Crystal	Symmetry	Functional	Result
Ba3SrTi4O12	I4mm	r²SCAN	density 5.77 g/cm³
Cu6InAl6	Immm	r²SCAN	interband ε2 (0.5 eV) 157; interband ε2 (0.75 eV) 76; interband ε2 (1 eV) 40; interband ε2 (1.25 eV) 30; interband ε2 (1.5 eV) 26; interband ε2 (2 eV) 28
Ru5Rh	Amm2	r²SCAN	interband ε2 (0.5 eV) 151; interband ε2 (0.75 eV) 71; interband ε2 (1 eV) 53; interband ε2 (1.25 eV) 45; interband ε2 (1.5 eV) 47; interband ε2 (2 eV) 53
C12H8O3S	P-1	r2SCAN+rVV10	energy of formation -0.2 eV/atom